r2SCAN+rVV10 predicts that a slab model of the monoclinic ZrO2 (001) surface (P21/c, free-standing, 4 cation layers) (2 F in place of one O, substitution density 2 per 27 Å² on each surface) (remark: not checked against measurements) has an interlayer spacing between cation layers 1 and 2 (numbered from the surface, averaged over both faces) of 2.609 Å and an interlayer spacing between cation layers 2 and 3 (numbered from the surface, averaged over both faces) of 2.572 Å. r2SCAN+rVV10 predicts that an isolated slab with 6 metal-atom layers built from bulk non-polar Pbcn HfO2 in the (100) orientation (Miller indices referred to a 4.9 × 5.7 × 5.2 Å cell, under -1.5% biaxial strain, clean surfaces) (remark: not checked against measurements) has an interlayer spacing between cation layers 1 and 2 (numbered from the surface, averaged over both faces) of 2.454 Å, an interlayer spacing between cation layers 2 and 3 (numbered from the surface, averaged over both faces) of 2.502 Å and an interlayer spacing between cation layers 3 and 4 (numbered from the surface, averaged over both faces) of 2.480 Å. r2SCAN+rVV10 predicts that a free-standing α-PbO2-type (Pbcn) GeO2(100) slab with 8 cation layers (indexed with a = 4.3 Å, b = 5.3 Å, c = 4.8 Å, no adsorbates) (remark: not checked against measurements) has an interlayer spacing between cation layers 1 and 2 (numbered from the surface, averaged over both faces) of 2.116 Å, an interlayer spacing between cation layers 2 and 3 (numbered from the surface, averaged over both faces) of 2.148 Å, an interlayer spacing between cation layers 3 and 4 (numbered from the surface, averaged over both faces) of 2.155 Å and an interlayer spacing between cation layers 4 and 5 (numbered from the surface, averaged over both faces) of 2.152 Å. r2SCAN+rVV10 predicts that a free-standing (101) film of 4 cation layers cut from anatase (I41/amd) TiO2 (2×1 cell, with 4 HF taken up on each face per 39 Å² cell) (remark: not checked against measurements; some molecules are loosely bound and turn easily; sensitive to the arrangement of H) has a d_1,2 (cation layers numbered from the higher-E_vac surface) of 3.519 Å, a d_2,3 (cation layers numbered from the higher-E_vac surface) of 3.517 Å and a d_3,4 (cation layers numbered from the higher-E_vac surface) of 3.520 Å. r2SCAN+rVV10 gives a slab model of the monoclinic Hf0.5Zr0.5O2 (-111) surface (P21/c, free-standing, 5 cation layers) (Hf and Zr ordered in alternating planes, 1 × (O → 2 F) per face per 44 Å² surface cell) (remark: not checked against measurements) a d_1,2 (cation layers numbered from the higher-E_vac surface) of 3.123 Å, a d_2,3 (cation layers numbered from the higher-E_vac surface) of 3.147 Å, a d_3,4 (cation layers numbered from the higher-E_vac surface) of 3.149 Å and a d_4,5 (cation layers numbered from the higher-E_vac surface) of 3.138 Å. r2SCAN+rVV10 predicts that a free-standing (10-10) film of 6 cation layers cut from wurtzite (P63mc) ZnO (2×1 cell, with 2 H2O taken up on each face per 34 Å² cell) (remark: not checked against measurements) has an interlayer spacing between cation layers 1 and 2 (numbered from the surface, averaged over both faces) of 2.816 Å, an interlayer spacing between cation layers 2 and 3 (numbered from the surface, averaged over both faces) of 2.802 Å and an interlayer spacing between cation layers 3 and 4 (numbered from the surface, averaged over both faces) of 2.800 Å. r2SCAN+rVV10 predicts that a free-standing (210) film of 5 cation layers cut from rock salt (Fm-3m) MgO (bare) (remark: not checked against measurements) has an interlayer spacing between cation layers 1 and 2 (numbered from the surface, averaged over both faces) of 0.901 Å and an interlayer spacing between cation layers 2 and 3 (numbered from the surface, averaged over both faces) of 0.895 Å. r2SCAN+rVV10 gives an unsupported (0001) nanosheet of 7 cation layers taken from the wurtzite polymorph of AlN (P6_3mc) ((2×2) surface cell, OH⁻ on the positive face and H⁺ on the negative face, 3 of each added per 33 Å²) (remark: not checked against measurements) a cation interlayer distance d_1,2, counted from the positive polar face of 2.699 Å, a cation interlayer distance d_2,3, counted from the positive polar face of 2.492 Å, a cation interlayer distance d_3,4, counted from the positive polar face of 2.497 Å, a cation interlayer distance d_4,5, counted from the positive polar face of 2.497 Å, a cation interlayer distance d_5,6, counted from the positive polar face of 2.496 Å and a cation interlayer distance d_6,7, counted from the positive polar face of 2.500 Å.